compound	space group	method	result
Y3Ir2AuIn3	P-62m, #189	DFT (r2SCAN)	principal component of the electric field gradient at the yttrium site 5.42 ×10²¹ V/m²; η of the EFG at Y 0.65; principal component of the electric field gradient at the indium site -7.77 ×10²¹ V/m²; η of the EFG at In 0.99; magnitude of the In quadrupole coupling constant 145 MHz; frequency of the uppermost In NQR line 22.1 MHz
TlAgScCl5	C2/c	r²SCAN+rVV10	principal component of the electric field gradient at the thallium site 8.61 ×10²¹ V/m²; η of the EFG at Tl 0.79; principal component of the electric field gradient at the silver site -6.10 ×10²¹ V/m²; η of the EFG at Ag 0.71; principal component of the electric field gradient at the scandium site 2.10 ×10²¹ V/m²; η of the EFG at Sc 0.96
RbCdFeCl5	C2/c	r²SCAN+U+rVV10	principal component of the electric field gradient at the iron site 18.1 ×10²¹ V/m²; η of the EFG at Fe 0.15
La6NiAl2	P-62m	DFT (r2SCAN)	principal component of the electric field gradient at the nickel site 7.00 ×10²¹ V/m²; η of the EFG at Ni 0.00; magnitude of the Ni quadrupole coupling constant 27.4 MHz; frequency of the uppermost Ni NQR line 13.7 MHz; principal component of the electric field gradient at the aluminum site 2.35 ×10²¹ V/m²; η of the EFG at Al 0.00
Ba2Pt6GaSi	R-3m	DFT (r2SCAN)	principal component of the electric field gradient at the barium site -7.64 ×10²¹ V/m²; η of the EFG at Ba 0.00; magnitude of the Ba quadrupole coupling constant 43.6 MHz; frequency of the uppermost Ba NQR line 21.8 MHz; principal component of the electric field gradient at the gallium site -12.2 ×10²¹ V/m²; η of the EFG at Ga 0.00
A15 Mo3Pt	-	DFT (r2SCAN)	principal component of the electric field gradient at the molybdenum site 4.77 ×10²¹ V/m²; η of the EFG at Mo 0.00; magnitude of the Mo quadrupole coupling constant 2.54 MHz; frequency of the uppermost Mo NQR line 0.761 MHz; principal component of the electric field gradient at the platinum site 0.00 ×10²¹ V/m²
In4SnSe4	Pa-3, #205	r²SCAN+rVV10	principal component of the electric field gradient at the tin site -0.021 ×10²¹ V/m²; η of the EFG at Sn 0.00
Na2ZrOsO6	Fm-3m, #225	DFT (r2SCAN)	principal component of the electric field gradient at the sodium site 0.00 ×10²¹ V/m²; principal component of the electric field gradient at the zirconium site 0.04 ×10²¹ V/m²; η of the EFG at Zr 0.00; magnitude of the Zr quadrupole coupling constant 0.187 MHz; frequency of the uppermost Zr NQR line 0.056 MHz; principal component of the electric field gradient at the oxygen site 4.13 ×10²¹ V/m²
KTlNbCl6	P-31c	r²SCAN+rVV10	principal component of the electric field gradient at the niobium site 13.9 ×10²¹ V/m²; η of the EFG at Nb 0.12; magnitude of the Nb quadrupole coupling constant 108 MHz; frequency of the uppermost Nb NQR line 17.9 MHz; principal component of the electric field gradient at the chlorine site 7.91 ×10²¹ V/m²; η of the EFG at Cl 0.75
Mg2RuGe	P63/mmc	DFT (r2SCAN)	principal component of the electric field gradient at the magnesium site -0.48 ×10²¹ V/m²; η of the EFG at Mg 0.00; magnitude of the Mg quadrupole coupling constant 2.30 MHz; frequency of the uppermost Mg NQR line 0.690 MHz; principal component of the electric field gradient at the ruthenium site -3.94 ×10²¹ V/m²; η of the EFG at Ru 0.00
CuInTiSe2S	Cmcm, #63	DFT (r2SCAN)	principal component of the electric field gradient at the copper site 1.61 ×10²¹ V/m²; η of the EFG at Cu 0.64; magnitude of the Cu quadrupole coupling constant 8.57 MHz; frequency of the uppermost Cu NQR line 4.57 MHz; principal component of the electric field gradient at the indium site 1.99 ×10²¹ V/m²; η of the EFG at In 0.62
MgPdSn2	P21/m	DFT (r2SCAN)	principal component of the electric field gradient at the magnesium site -1.62 ×10²¹ V/m²; η of the EFG at Mg 0.74; magnitude of the Mg quadrupole coupling constant 7.80 MHz; frequency of the uppermost Mg NQR line 2.15 MHz; principal component of the electric field gradient at the palladium site -1.24 ×10²¹ V/m²; η of the EFG at Pd 0.70
Cs2HgCl	Cmcm, #63	r²SCAN+rVV10	principal component of the electric field gradient at the chlorine site -0.65 ×10²¹ V/m²; η of the EFG at Cl 0.10; magnitude of the Cl quadrupole coupling constant 1.29 MHz; frequency of the uppermost Cl NQR line 0.644 MHz
Sc2O2S	P63/mmc	DFT (r2SCAN)	principal component of the electric field gradient at the scandium site 0.68 ×10²¹ V/m²; η of the EFG at Sc 0.00; magnitude of the Sc quadrupole coupling constant 3.59 MHz; frequency of the uppermost Sc NQR line 0.770 MHz; principal component of the electric field gradient at the oxygen site -1.79 ×10²¹ V/m²; η of the EFG at O 0.00
CsRb3Zn2Pb2	Pm	DFT (r2SCAN)	principal component of the electric field gradient at the cesium site -3.95 ×10²¹ V/m²; η of the EFG at Cs 0.17; magnitude of the Cs quadrupole coupling constant 0.328 MHz; frequency of the uppermost Cs NQR line 0.070 MHz; principal component of the electric field gradient at the zinc site -11.7 ×10²¹ V/m²; η of the EFG at Zn 0.35
PuCu2Si2	I4/mmm	DFT (r2SCAN)	principal component of the electric field gradient at the copper site -1.68 ×10²¹ V/m²; η of the EFG at Cu 0.06; magnitude of the Cu quadrupole coupling constant 8.92 MHz; frequency of the uppermost Cu NQR line 4.46 MHz; principal component of the electric field gradient at the silicon site 1.68 ×10²¹ V/m²; η of the EFG at Si 0.04
Ca2MgPt7P3	I-4m2, #119	DFT (r2SCAN)	principal component of the electric field gradient at the calcium site 0.44 ×10²¹ V/m²; η of the EFG at Ca 0.18; magnitude of the Ca quadrupole coupling constant 0.437 MHz; frequency of the uppermost Ca NQR line 0.093 MHz; principal component of the electric field gradient at the magnesium site 0.10 ×10²¹ V/m²; η of the EFG at Mg 0.00
NiCu3Ga	Cmcm	DFT (r2SCAN)	principal component of the electric field gradient at the nickel site -3.50 ×10²¹ V/m²; η of the EFG at Ni 0.75; magnitude of the Ni quadrupole coupling constant 13.7 MHz; frequency of the uppermost Ni NQR line 7.47 MHz; principal component of the electric field gradient at the gallium site -1.26 ×10²¹ V/m²; η of the EFG at Ga 0.49
Ni2CoMn3(PO4)6	P1	r²SCAN+U	principal component of the electric field gradient at the cobalt site 17.9 ×10²¹ V/m²; η of the EFG at Co 0.95; magnitude of the Co quadrupole coupling constant 182 MHz; frequency of the uppermost Co NQR line 35.1 MHz
SrCaF5	P4/mmm	DFT (r2SCAN)	principal component of the electric field gradient at the strontium site -1.60 ×10²¹ V/m²; η of the EFG at Sr 0.00; magnitude of the Sr quadrupole coupling constant 11.8 MHz; frequency of the uppermost Sr NQR line 1.97 MHz; principal component of the electric field gradient at the calcium site 0.48 ×10²¹ V/m²; η of the EFG at Ca 0.00
K2Pt(CN)4I2	P2_1/c, #14	DFT (r2SCAN)	principal component of the electric field gradient at the potassium site 1.26 ×10²¹ V/m²; η of the EFG at K 0.87; magnitude of the K quadrupole coupling constant 1.84 MHz; frequency of the uppermost K NQR line 1.03 MHz; principal component of the electric field gradient at the iodine site 102 ×10²¹ V/m²; η of the EFG at I 0.11
KBaCrS4	P21/m	r²SCAN+rVV10	principal component of the electric field gradient at the potassium site -0.94 ×10²¹ V/m²; η of the EFG at K 0.39; magnitude of the K quadrupole coupling constant 1.37 MHz; frequency of the uppermost K NQR line 0.704 MHz; principal component of the electric field gradient at the barium site -4.94 ×10²¹ V/m²; η of the EFG at Ba 0.51
Zr2V3Fe	P6_3/mmc, #194	DFT (r2SCAN)	principal component of the electric field gradient at the zirconium site 3.88 ×10²¹ V/m²; η of the EFG at Zr 0.02; magnitude of the Zr quadrupole coupling constant 16.5 MHz; frequency of the uppermost Zr NQR line 4.95 MHz; principal component of the electric field gradient at the vanadium site -1.64 ×10²¹ V/m²; η of the EFG at V 0.21
CaZrWO6	P-31c, #163	DFT (r2SCAN)	principal component of the electric field gradient at the calcium site 0.127 ×10²¹ V/m²; η of the EFG at Ca 0.00; magnitude of the Ca quadrupole coupling constant 0.125 MHz; frequency of the uppermost Ca NQR line 0.027 MHz; principal component of the electric field gradient at the zirconium site 5.60 ×10²¹ V/m²; η of the EFG at Zr 0.00